First-principles data

NbPd2 (Immm) | GGA-PBEsol | room-temperature resistivity: 10.9 uOhm cm
La2Ni2SiP (P-6m2, hexagonal) | r²SCAN | room-temperature resistivity: 43.2 uOhm cm